DFT results

With r2SCAN, we obtain for rhombohedral Lu₄B₆O₁₅ (space group R3) a net moment of 0.00 μB per atom.
With HSE06, we obtain for monoclinic gallium niobium sulfide (GaNb₃S₆) (space group Cm) a net moment of 0.00 μB per atom.